Computed values

Within a learned potential, O4 Re1 Sr1 [Cmcm] is found to have an energy difference E(lowest other structure found) − E(crystal) with both relaxed by an ML potential instead of DFT of -20 meV per atom.

Within r2SCAN+rVV10, As3 B2 S2 [P3] is found to have a magnetic moment of 0.00 μB per atom.